Simulation summary

RPBE on rescaled r²SCAN geometries run on cobalt disilicide [Fm3̄m, No. 225], cleavage fracture on a (111) plane decorated with Al_Si substitutional defects, CaF2-type structure, Al areal density 2.05 nm⁻² or 1 per 4 in-plane primitive cells, neutral supercell, cut between layers spaced 1.53 Å, Si outermost on both faces (remark: not checked against measurements) finished: change in relaxed work of separation per Al atom (bulk-to-surface segregation energy, negative if embrittling) = 0.19 eV, relative change in relaxed W_sep vs. the pure crystal = 2.3 %, relaxed work of separation W_sep (both surfaces combined) = 2.69 J/m²